Calculated properties

crystal; space group; functional; ⟨q_Bader⟩(Mg) [e]; ⟨q_Bader⟩(Mo) [e]; ⟨q_Bader⟩(O) [e]
MgMo2O7; #4; r²SCAN; 1.79; 2.73; -1.04